compound & space group & theory & formation energy per atom [eV/atom] \\
\hline
Ba2O6TeZn & Fm-3m, no. 225 & r²SCAN & -2.2 \\